Computed values

Formula, Space group, System, Functional, Remark, ¹⁷O A-tensor eigenvalue of smallest magnitude [MHz], Principal component of A(¹⁷O) with the second-largest magnitude [MHz], Largest-magnitude principal value of the ¹⁷O hyperfine tensor [MHz], Core-polarisation term of the isotropic ¹⁷O HFCC [MHz]
alpha-quartz silica, P3221, "platinum interstitial, charge -1, spin 1/2, about C1 symmetry, nucleus: O with 2 Si at 1.61 to 1.72 Å, 2.84 Å from the atom with the most spin", DFT-HSE06, this charge is never the stable one, -14.6, -14.8, -38.2, 6.15
InGaZnO4, P2/m, "Si on Ga's site next to interstitial O, Ga and Zn ordered in rows, charge 0, spin 1/2, about C1 symmetry, nucleus: O with 2 Ga at 1.82 to 2.11 Å and 2 Zn at 1.98 to 2.00 Å, 2.53 Å from the atom with the most spin", DFT-HSE06, this charge is never the stable one, -9.12, -9.32, -19.2, 2.42
monoclinic HfO2, P21/c, "Al on Hf's site, charge +1, spin 1, about C1 symmetry, nucleus: O with 3 Hf at 2.14 to 2.20 Å, 2.6 Å from the atom with the most spin", DFT-HSE06, "a lower, rearranged state exists", 33.6, 34.2, -143, 50.5
alpha-alumina, R-3c, "aluminum self-interstitial, charge +2, spin 1/2, about C3 symmetry, nucleus: O with 4 Al at 1.83 to 2.01 Å, 2.29 Å from the atom with the most spin, mean of 3 alike", DFT-HSE06, this charge is never the stable one, -161, -162, -212, 11.1
rutile GeO2, P42/mnm, "vacancy of Ge, charge -1, spin 1/2, about Cs symmetry, nucleus: O with 2 Ge at 1.76 to 1.77 Å, 2.24 Å from the atom with the most spin, mean of 2 alike", DFT-HSE06, the state is in doubt, -38.4, -38.5, -62.3, 5.66
zincite (zinc oxide), -, "oxygen self-interstitial, charge +1, spin 1/2, about C1 symmetry, nucleus: O with 4 Zn at 1.92 to 1.99 Å, 2.82 Å from the atom with the most spin, mean of 2 alike", DFT-HSE06, -, -2.12, -2.16, -14.8, 3.45
β-silicon nitride, -, "complex formed by a germanium-for-silicon substitution and the oxygen interstitial, charge -1, spin 1/2, about C1 symmetry, nucleus: O with 1 Si at 1.76 Å, part of the defect and with the most spin", DFT-HSE06, this charge is never the stable one, 75.8, 77.0, -282, 103
rutile titanium dioxide, P42/mnm, "copper-for-titanium substitution, charge -1, spin 1, about D2h symmetry, nucleus: O with 2 Ti at 1.90 to 1.92 Å and 1 Cu at 1.99 Å, 1.99 Å from the atom with the most spin, mean of 4 alike", DFT-HSE06, -, -12.5, -13.1, -51.6, 10.7
tetragonal hafnium silicate, I41/amd, "silicon vacancy defect, charge 0, spin 1, about C1 symmetry, nucleus: O with 1 Si at 1.63 Å and 2 Hf at 2.15 to 2.23 Å, 3.28 Å from the atom with the most spin", DFT-HSE06, "a lower, rearranged state exists; the state is in doubt", -0.25, -0.27, -4.25, 0.87
4H-silicon carbide, -, "complex formed by an oxygen-for-carbon substitution and the hydrogen interstitial, 4H polytype, charge 0, spin 1/2, on the quasi-cubic site of C, about C1 symmetry, nucleus: O with 2 Si at 1.64 to 1.65 Å, part of the defect, 2.61 Å from the atom with the most spin", DFT-HSE06, this charge is never the stable one, -13.7, -14.9, -36.9, 6.03
sinoite (disilicon dinitride oxide), -, "copper-for-silicon substitution, charge -1, spin 1, about C1 symmetry, nucleus: O with 1 Si at 1.59 Å and 1 Cu at 1.82 Å, 1.82 Å from the atom with the most spin", DFT-HSE06, -, -12.6, -22.0, -35.5, 8.30
HfZrO4, Pc, "Ge on Hf's site, polar orthorhombic phase, Hf and Zr in alternate (001) planes, charge +1, spin 1/2, about C1 symmetry, nucleus: O with 2 Hf at 2.01 to 2.24 Å and 1 Zr at 2.15 Å, 2.76 Å from the atom with the most spin", DFT-HSE06, -, -0.34, -0.51, -22.9, 6.22
tetragonal rutile tin dioxide, -, "carbon-for-oxygen substitution, charge -1, spin 1/2, about C2v symmetry, nucleus: O with 3 Sn at 2.04 to 2.11 Å, 3.0 Å from the atom with the most spin, mean of 4 alike", DFT-HSE06, -, 0.15, -0.21, -4.46, 0.79
monoclinic ZrO2, P21/c, "N on O's site next to a vacancy of O, charge 0, spin 1/2, on the O site with 4 Zr at a mean 2.21 Å and the O site with 3 Zr at a mean 2.09 Å, about C1 symmetry, nucleus: O with 4 Zr at 2.17 to 2.29 Å, 6.12 Å from the atom with the most spin", DFT-HSE06, -, -7.93, -7.94, -10.8, 0.56
bixbyite indium oxide, -, "complex formed by a nitrogen-for-oxygen substitution and a nitrogen-for-oxygen substitution, charge +1, spin 1/2, about C2 symmetry, nucleus: O with 4 In at 2.11 to 2.24 Å, 2.92 Å from the atom with the most spin, mean of 2 alike", DFT-HSE06, "rough, as it's sensitive to the k-mesh", -0.39, 3.04, 3.59, 0.92